DFT results

DFT-LDA run on ordered Mg0.25Zn0.75Se0.5Te0.5 in P3m1, trigonal finished: volume = 25.7 Å³/atom
DFT (r2SCAN) run on Hf2NiGa3 in R-3m, rhombohedral finished: volume = 15.7 Å³/atom
DFT (r2SCAN) run on CaMg2Al2Se6 in P1, triclinic finished: volume = 28.1 Å³/atom
hybrid DFT (HSE06) run on Rb2PbSb2 in Ibam finished: volume = 45.6 Å³/atom